Computed values

crystal; case; theory; remark; result
gas-phase dissociative electron attachment e⁻ + n-C3F7OCH3 → CH3OCF2CFCF3 + F⁻; parent molecule: heptafluoropropyl methyl ether; r²SCAN-D4//ωB97X-D3(BJ); not checked against measurements; thermochemical threshold energy at 0 K 1.55 eV
the reaction Mo(CO)6* → Mo(CO)5* + CO* on Si-terminated tetragonal MoSi2(112) precovered with 2.4 Cl per nm²; 1.65 nm² cell; harmonic transition-state theory on rev-vdW-DF2; this method missed its lab check on clean surfaces' barriers; "log10 of the forward rate constant in s⁻¹ (200 °C) 4.2; log10 of the forward rate constant in s⁻¹ (300 °C) 5.3; log10 of the forward rate constant in s⁻¹ (400 °C) 6.0; log10 of the backward rate constant in s⁻¹ (300 °C, per site at unit coverages) 0.2; log10 of the reaction probability per collision from the gas (300 °C, if the layer doesn't block it) -7.5"
gaseous B(vinyl); name: vinylboron; CCSD(T)//ωB97X-D3(BJ); not checked against measurements; "vertical ionization energy 8.73 eV; adiabatic ionization energy 8.63 eV; vertical electron affinity 0.17 eV; adiabatic electron affinity 0.53 eV; anion vertical detachment energy 0.68 eV"
gaseous VBr2⁺; triplet, cation of: vanadium dibromide; ωB97M-V//ωB97X-D3(BJ); the singlet is spin-contaminated, so the true gap is probably about twice this; electronic energy of the singlet relative to the triplet 0.48 eV
α-cristobalite SiO2(101) with 4.9 single silanols per nm²; "Br atom (in Br2H2HfN; bonded to Hf; one of 2 alike) of the adsorbed product of the step O-HfBr3* + NH3 → O-HfBr2(NH2)* + HBr (earlier: HfBr4 binds at O-H and loses Br as HBr), coverage 0.61 per nm²"; r²SCAN ΔSCF on r²SCAN+rVV10 geometries; "not checked against measurements; the product may have lower forms"; "core-level Br 3d5/2 binding-energy shift (relative to Br bonded to Hf in gaseous HfBr4) -1.20 eV; initial-state part of the Br 3d5/2 shift (relative to Br bonded to Hf in gaseous HfBr4) -0.76 eV; final-state (screening) part of the Br 3d5/2 shift (relative to Br bonded to Hf in gaseous HfBr4) -0.44 eV"
the aqueous reaction H2O2 + [SiH2(BH3)(SiH2OH)]⁻ → H2O + [SiH2(BH3)(OSiH2OH)]⁻; undissociated molecules at 1 mol/L in pure water, no explicit solvent; r²SCAN-D4/SMD//B3LYP-D4; checked against only a few measurements; Gibbs energy of reaction at 25 °C -521.6 kJ/mol
3C polytype of SiC (F-43m) in which aluminum substitutes for 1.56% of the silicon atoms (7.6×10²⁰ dopants per cm³); periodic neutral impurities, r2SCAN lattice of the undoped host, spin-orbit coupling neglected; TASK on r²SCAN geometries; the same calculation in HSE06 missed its lab check; calculated change in the band gap on doping (between the host-like band edges) -0.027 eV
the reaction CH2CH* → CH2C* + H* on Mo(321); -; harmonic transition-state theory on optB88-vdW//rev-vdW-DF2; the same calculation in rev-vdW-DF2 missed its lab check on barriers; "log10 of the forward rate constant in s⁻¹ (200 °C) 10.0; log10 of the forward rate constant in s⁻¹ (300 °C) 10.6; log10 of the forward rate constant in s⁻¹ (400 °C) 11.0; log10 of the backward rate constant in s⁻¹ (300 °C, per site at unit coverages) 4.9"